First-principles data

| Crystal | Symmetry | Functional | avg. imaginary dielectric constant from band-to-band transitions (800–2500 nm) | Average 700–1350 nm optical absorption per particle volume for a small spherical nanoparticle in water [μm² per μm³] | Average 400–700 nm optical absorption per particle volume for a small spherical nanoparticle in water [μm² per μm³] |
|---|---|---|---|---|---|
| NiAuGe2 | P-3m1, No. 164 | r2SCAN | 39.6 | 3.49 | 15.7 |
| FeCoB | Fmmm | r2SCAN | 41.6 | 4.5 | 12.9 |
| Nb2Te | C2/m, No. 12 | r2SCAN | 44.3 | 4.5 | 12.6 |
| Zr5Sb3S | P63/mcm, No. 193 | r2SCAN | 38.9 | 4.4 | 17.4 |